- SrMoS3 [Pm-3m], 6 GPa: r²SCAN N(E) within ~0.2 eV of E_F 0.458 states/eV per atom